Simulation summary

| Compound | Theory | Valence-band offset (Si₃N₄ minus BaO) [eV] | Conduction-band offset (Si₃N₄ minus BaO) [eV] |
|---|---|---|---|
| P6₃/m Si₃N₄ (112̄0) on a Fm3̄m BaO (100) substrate, fit 2 | r2SCAN+rVV10 with HSE06 band edges | 0.149 | 2.71 |